Calculated properties

Crystal; Space group; Theory; Altermagnetic stabilisation energy, min E_other − min EAM [meV per magnetic atom]
V5Ge3C; P63/mcm; r2SCAN; 2.2
TiVSb; I4/mmm; r2SCAN; 6.1